Computed values

Task: estimate the DFT (r2SCAN) result for NbMg2LaN4 (Pmn21, #31).
Answer: bulk modulus 114 GPa

Task: estimate the r2SCAN+rVV10 result for Sn5GeSe6 (C2/m, #12).
Answer: mean Bader charge (Sn) 0.92 e, mean Bader charge (Ge) 0.70 e and mean Bader charge (Se) -0.88 e

Task: estimate the DFT (r2SCAN) result for La4PdAl (P21/m).
Answer: interband ε2 (3 eV) 10 and interband ε2 (5 eV) 5.5

Q: What does DFT (r2SCAN) give for the 119Sn Mössbauer spectrum of YGaSn2 (P4/mmm)?
A: The isomer shift against CaSnO3 or SnO2 (Sn) is 2.31 mm/s, the quadrupole splitting (Sn) is -1.24 mm/s, the field gradient Vzz (Sn) is 14.3 ×10²¹ V/m² and the field gradient's asymmetry (Sn) is 0.53.

Task: estimate the DFT (r2SCAN) result for Ru5Ta (P-62m, #189).
Answer: absorption of a small sphere in water (400 to 700 nm) 8.1 μm²/μm³ and absorption of a small sphere in water (700 to 1350 nm) 2.2 μm²/μm³

Task: estimate the DFT (r2SCAN) result for scandium orthotantalate (Pnc2, #30).
Answer: electrons per atom (filled shells, Sc 3d) 1.1, band centre from the valence band top (filled shells, Sc 3d) -2.60 eV, electrons per atom (filled shells, Ta 5d) 2.3, band centre from the valence band top (filled shells, Ta 5d) -3.63 eV, electrons per atom (filled shells, O 2p) 4.9 and band centre from the valence band top (filled shells, O 2p) -2.18 eV

Q: What does DFT (r2SCAN) give for Yb2RhIrO6 (C2/m)?
A: The plasma frequency is 0.62 eV, the rms Fermi velocity is 0.44 ×10⁵ m/s, the resistivity times mean free path is 72.2 ×10⁻¹⁶ Ω m², the lowest plasma frequency is 0.36 eV, the highest plasma frequency is 0.78 eV and the resistivity times mean free path along best axis is 46.3 ×10⁻¹⁶ Ω m².

Task: estimate the DFT (r2SCAN) result for PaBaNaO4 (Imma, #74).
Answer: electrons per atom (filled shells, Ba 5p) 5.9, band centre from the valence band top (filled shells, Ba 5p) -10.60 eV, electrons per atom (filled shells, Pa 6d) 1.7, band centre from the valence band top (filled shells, Pa 6d) -2.53 eV, electrons per atom (filled shells, Pa 5f) 1.5 and band centre from the valence band top (filled shells, Pa 5f) -1.21 eV

Task: estimate the r2SCAN+U result for Pu2Cl5 (C2/c, #15).
Answer: other spins edge below the valence band top 3.60 eV and other spins edge above the conduction band bottom 2.24 eV

Q: What does DFT (r2SCAN) give for GaIrLa (P-62m, #189)?
A: The states at the Fermi level per eV per atom of its element (La 5d) is 0.82, the states at the Fermi level per eV per atom of its element (La 4f) is 0.12, the states at the Fermi level per eV per atom of its element (Ir 5d) is 0.54, the states at the Fermi level per eV per atom of its element (Ga 4s) is 0.053 and the states at the Fermi level per eV per atom of its element (Ga 4p) is 0.85.

Task: estimate the DFT (r2SCAN) result for HgCu2O4 (I41/amd, #141).
Answer: mean Bader charge (Cu) 1.31 e, mean Bader charge (Hg) 1.10 e and mean Bader charge (O) -0.93 e

Q: What does r2SCAN+U give for VLiKF6 (C2, #5)?
A: The volume is 14.6 Å³ per atom.

Task: estimate the r2SCAN with spin–orbit coupling result for C9H12N6O5 (P-1, #2).
Answer: valence spin splitting 0.00 meV, valence spin splitting coefficient α 0.00 eV Å, conduction spin splitting 0.00 meV and conduction spin splitting coefficient α 0.00 eV Å

Q: What does DFT (r2SCAN) give for ZnNi6Zr2 (C2/m, #12)?
A: The elastic constant (C46) is 9.1 GPa.

Q: What does r2SCAN+U give for TiTl3F6 (Immm, #71)?
A: The hole mass (along a) is 14 m_e and the hole mass (along c) is 24 m_e.

Q: What does DFT (r2SCAN) give for Ba2InGe2 (P4/mbm)?
A: The width of hyperbolic range is 0.00 eV and the mean interband ε2 from 800 to 2500 nm is 27.